Simulation summary

c-elemental silicon, pair made of a substitutional aluminum impurity and a substitutional zinc impurity, lowest formation energy configuration for each q / r2SCAN / lowest eigenvalue of the elastic dipole tensor in charge state 0 (positive for lattice expansion): -3.2 eV / intermediate eigenvalue of the elastic dipole tensor in charge state 0 (positive for lattice expansion): 5.0 eV / elastic dipole tensor, max. principal value (q = 0, > 0 for expansion): 11.6 eV
o-hafnium dioxide (Pca2₁), pair made of a tantalum-for-hafnium substitution and interstitial hydrogen, lowest formation energy configuration for each q / HSE06 (remark: not checked against measurements) / lowest eigenvalue of the elastic dipole tensor in charge state 0 (positive for lattice expansion): -4.4 eV / intermediate eigenvalue of the elastic dipole tensor in charge state 0 (positive for lattice expansion): -1.2 eV / elastic dipole tensor, max. principal value (q = 0, > 0 for expansion): 0.9 eV
w-aluminium nitride, pair made of an yttrium-for-aluminum substitution and a nitrogen self-interstitial, lowest formation energy configuration for each q / DD-r²SCAN (remark: not checked against measurements) / lowest eigenvalue of the elastic dipole tensor in charge state 0 (positive for lattice expansion): 17.9 eV / intermediate eigenvalue of the elastic dipole tensor in charge state 0 (positive for lattice expansion): 35.9 eV / elastic dipole tensor, max. principal value (q = 0, > 0 for expansion): 38.1 eV
monoclinic zirconium oxide, pair made of an aluminum-for-zirconium substitution and a chlorine-for-oxygen substitution, lowest formation energy configuration for each q / HSE06 (remark: not checked against measurements) / lowest eigenvalue of the elastic dipole tensor in charge state 0 (positive for lattice expansion): -5.1 eV / intermediate eigenvalue of the elastic dipole tensor in charge state 0 (positive for lattice expansion): 6.5 eV / elastic dipole tensor, max. principal value (q = 0, > 0 for expansion): 14.7 eV